Ga2InN4Sc (#6); PET-OMat-S (machine-learned potential); E_f -0.63 eV/atom
α-tungsten trioxide (#129); PBE; E_f -2.16 eV/atom; vs observed: WO3 (P21/c): formation enthalpy -200.84 kcal/mol (298 K, yellow form)
Li4S4Ti (#121); optB88-vdW (remark: doubtful: it includes the strain energy of another functional's geometry); E_f -1.52 eV/atom
NiAgGa2 (Amm2); MACE-MPA-0 (machine-learned potential); E_f -0.06 eV/atom
HfPdSe4 (P2/m); LAK (remark: doubtful: it includes the strain energy of another functional's geometry); E_f -0.77 eV/atom
AsSb3Se2Te4 (#160); LDA (remark: doubtful: it includes the strain energy of another functional's geometry); E_f -0.13 eV/atom
Ta3Ge2Si4 (Fmm2); MACE-MPA-0 (machine-learned potential); E_f -0.32 eV/atom
BrCTa4 (#99); MACE-MPA-0 (machine-learned potential); E_f -0.09 eV/atom
AgAuIn3 (#5); PBEsol; E_f -0.06 eV/atom
Mg2ZnO3 (P63mc); r2SCAN; E_f -2.51 eV/atom
MoS3Ti (#11); r2SCAN (remark: doubtful: it includes the strain energy of another functional's geometry); E_f -1.25 eV/atom
GaAl3O6 (R-3), R-3 order with 50% unlike pairs; PBEsol; E_f -2.84 eV/atom
AuInSb2 (#156); SevenNet-l3i5 (machine-learned potential) (remark: doubtful: it relaxed to a cell whose proportions differ from the given one's by over 8%); E_f 0.00 eV/atom
CsReSe4 (#141); r2SCAN (remark: doubtful: it includes the strain energy of another functional's geometry); E_f -0.54 eV/atom
HfPt2S6 (#12); PBE (remark: doubtful: it includes the strain energy of another functional's geometry); E_f -0.84 eV/atom
AgInNi2Sb (#156); WC; E_f -0.06 eV/atom